orthorhombic Ca2Ni (Cmcm) was studied in DFT-LDA (remark: doubtful: it includes the strain energy of another functional's geometry), where its enthalpy of formation equals 0.0 eV/atom.
The (101) surface of YB4 (P4/mbm) (5.2 Å film) was studied in HSE, where its density of states N(E) averaged over approximately E_F ± 0.2 eV equals 0.244 states/eV per atom.
Within PBEsol+D3(BJ), the (0001) facet of rhombohedral gold (R-3m) (14.3 Å slab) is found to have a vacuum work function of 5.3 eV. Experiment gives Au (Fm-3m) a work function of 5.28 eV (contact potential difference).
Within SOGGA, a neutral C interstitial defect (C_i) in rhombohedral Sc2SeS (R3m) (52-atom supercell, referenced to the pure elements) (remark: doubtful: it includes the strain energy of another functional's geometry) is found to have a formation enthalpy of 3.1 eV.
Within SevenNet-l3i5 (machine-learned potential), monoclinic Ag2Cu3AuI8 (C2) is found to have a v_t (polycrystal) of 0.904 km/s and a Debye temperature from elastic constants of 90.74 K.
monoclinic Au4ZnHgGe2S8 (Pm) was studied in HSE, where its computed bandgap equals 1.7 eV.
monoclinic InGa4As4Sb (Cm) was studied in HSE, where its computed largest E_g near the Fermi energy equals 0.740 eV and its computed energy of the lowest unoccupied state relative to the highest occupied state equals 0.740 eV.
Within r²SCAN, the (10-10) facet of hexagonal TiCoSn (P63/mmc) (11.4 Å slab) is found to have a density of states N(E) averaged over approximately E_F ± 0.2 eV of 1.048 states/eV per atom.
Sn on the Si site (Sn_Si) in tetragonal MgLaPdSi2 (I-4m2) (sublattice concentration 1/10) was studied in r2SCAN+SOC, where its density of states N(E) averaged over approximately E_F ± 0.4 eV equals 0.255 states/eV per atom.
The (010) facet of orthorhombic CaLa2Zn (Immm) (10.8 Å slab) was studied in HSE03, where its density of states N(E) averaged over approximately E_F ± 0.2 eV equals 0.949 states/eV per atom.
The (001) facet of orthorhombic Ba2SnBi2 (Immm) (10.2 Å slab) was studied in HISS, where its density of states N(E) averaged over approximately E_F ± 0.2 eV equals 0.405 states/eV per atom.
Within AM05, Cr on the Ga site (Cr_Ga) in 3R-silver gallate (14.3% Cr substitution) is found to have a total magnetization of the cell of 3 μB and a maximum site-projected spin moment of 2.722 μB.
The (10-10) facet of hexagonal YScIr (P-62m) (12.2 Å slab) was studied in MACE-MPA-0 (machine-learned potential), where its surface energy γ equals 1.1 J m-2.
monoclinic thallous molybdate (C2) was studied in GGA-PBEsol, where its computed largest E_g near the Fermi energy equals 3.032 eV and its computed energy of the lowest unoccupied state relative to the highest occupied state equals 3.032 eV.
Pt on the Mo site (Pt_Mo) in monoclinic molybdenum monoboride (C2/c) (sublattice concentration 1/14) was studied in HSE, where its density of states N(E) averaged over approximately E_F ± 0.4 eV equals 0.333 states/eV per atom.
orthorhombic Ti4CoNi3 (Amm2) was studied in GGA-PBEsol, where its density of states N(E) averaged over approximately E_F ± 0.4 eV equals 0.946 states/eV per atom and its largest normal-mode wavenumber at the simulation cell's Brillouin-zone center equals 275.5 cm⁻¹.